Within revPBE, Pd3Au (Pm-3m) (at the lattice parameters of Cu3Au) (remark: doubtful) is found to have a density of states N(E) averaged over approximately EF ± 0.2 eV of 1.062 states/eV per atom.
Within PBE+D2, NbMo (Cmmm) is found to have a density of states N(E) averaged over approximately EF ± 0.2 eV of 0.641 states/eV per atom, a mean Fermi speed of 7.479 10⁵ m/s and a structural energy difference relative to the P2/m form of -12.43 meV per atom.